Compound & Space group & System & Functional & Remark & Result \\
\hline
trigonal W$_2$Mo$_2$S$_7$Se & P3m1, #156 & - & r2SCAN meta-GGA & doubtful: it includes the strain energy of another functional's geometry & formation energy per atom -0.91 eV/atom \\
orthorhombic intermetallic Mo$_2$RhIr & Pmmm, #47 & - & r2SCAN meta-GGA & - & formation energy per atom -0.26 eV/atom \\
orthorhombic CaLaAgSeTe$_2$ & Cmcm, #63 & - & HSE06 hybrid DFT & without LO-TO splitting & highest optical phonon frequency at Γ 161 cm^-1 \\
CoAuNi & I4mm & - & r2SCAN meta-GGA & - & lowest optical phonon frequency at Γ (imaginary shown as negative) 106.1 cm^-1 \\
YLuNb2O8 & Cm & - & HSE06 hybrid DFT & - & calculated direct band gap 5.485 eV \\
tetragonal KHI$_2$ & I4/mcm, #140 & - & AFQMC & - & crystal binding energy relative to isolated atoms 2.358 eV/atom \\
Ag2ZnSiTe4 & I-42m & - & r2SCAN+D4+SOC & - & volume per atom 29.6 Å3/atom \\
monoclinic gallium orthoniobate (GaNbO$_4$) & C2/m, #12 & (010) biaxial strain, ε = +3% & HSE06 hybrid DFT & - & calculated E$_g$ 5.26 eV \\
L12 Pt$_3$Ag & - & ε_[001] = -0.8%, uniaxial & EAM (force field) & - & energy difference ΔE with respect to the unstrained lattice 0.398 meV/atom; uniaxial stress (+ tensile, − compressive) -1.058 GPa \\
Ta3Mn3Ir3Al2Tl & Imm2 & -0.75% biaxial strain in the (001) plane & DFT (PBEsol) & - & energy difference ΔE with respect to the unstrained lattice 1.919 meV/atom; average in-plane stress (tensile positive) -2.841 GPa \\
tetragonal potassium lithium cadmium telluride (KLiCdTe$_2$) & I$\bar{4}$m2, #119 & - & HSE06 hybrid DFT & - & formation energy per atom -0.98 eV/atom \\
Sc2NiAs & Amm2 & - & DFT (PBEsol) & - & formation energy per atom -0.95 eV/atom \\